| compound | space group | case | theory | computed electronic band gap [eV] |
|---|---|---|---|---|
| CdCr2C | Cm | ↑↑ spin arrangement | r²SCAN | 0.00 |
| CuMgSSe | R3m | - | GGA-PBEsol | 0.00 |